DFT results

When an In atom (bonded to 6 O at 2.07 to 2.36 Å) in amorphous oxide of In and Ga in the atomic ratio 3:1 (defect-free, quenched sample 8) is calculated with r²SCAN with semicore states (remark: such values missed their lab check, which had only other elements; a learned potential made the glass), the nuclear quadrupole interaction constant C_Q(¹¹⁵In) is 272 MHz.
When an In atom (bonded to 5 O; 3.43 Å from the defect) at an O vacancy holding two H (charge +2; as one H on metal and a hydroxyl; the missing O was bonded to 3 In and 1 Ga; nearest metals Ga at 1.8 Å, In at 2.2 Å, In at 2.5 Å, In at 2.8 Å and In at 3.6 Å) in amorphous indium gallium zinc oxide with an atomic ratio of In:Ga:Zn = 10:1:1 is calculated with LAK on r²SCAN geometries (remark: such values missed their lab check, which had only other elements; a learned potential made the glass; includes a lasting rearrangement of the glass; the sign means little, as η is near 1), the nuclear quadrupole interaction constant C_Q(¹¹⁵In) is 164 MHz.
When an In atom (bonded to 5 O; 2.74 Å from the defect) at an O vacancy holding two H (charge 0; as one H on metal and a hydroxyl; the missing O was bonded to 2 In and 1 Ga; nearest metals Ga at 1.9 Å, In at 2.3 Å, In at 2.5 Å, Zn at 3.2 Å and Zn at 3.8 Å) in amorphous In-Ga-Zn oxide (In:Ga:Zn = 5:1:6) is calculated with HSE06 on r²SCAN geometries (remark: such values missed their lab check, which had only other elements; a learned potential made the glass; it may ionize in a larger cell), the nuclear quadrupole interaction constant C_Q(¹¹⁵In) is 196 MHz.
We ran LAK on r²SCAN geometries on an In atom (bonded to 6 O; 2.61 Å from the defect) at interstitial H (charge -1; as a hydroxyl; nearest metals In at 2.5 Å, In at 2.6 Å, Ga at 2.6 Å, In at 2.6 Å and In at 2.8 Å) in amorphous indium gallium zinc oxide with an atomic ratio of In:Ga:Zn = 3:2:1 (remark: such values missed their lab check, which had only other elements; a learned potential made the glass; it may ionize in a larger cell; metals trap two of the electrons, and in HSE06 such forms are almost never as stable as charge +1) and found that its nuclear quadrupole interaction constant C_Q(¹¹⁵In) is 288 MHz.